Calculated properties

## HCl adsorbed on Mo(110)
rev-vdW-DF2 results
remark: some starts fell apart, so it may be short-lived
shortest bond from adsorbate Cl to surface Mo: 2.67 Å
Cl-H bond length within the adsorbate: 1.31 Å

## Si₂Cl₆ on Si-terminated Mo₃Si(110)
rev-vdW-DF2 results
shortest bond from adsorbate Cl to surface Mo: 2.80 Å
longest Cl-Si bond length within the adsorbate: 2.09 Å
Si-Si bond length within the adsorbate: 2.35 Å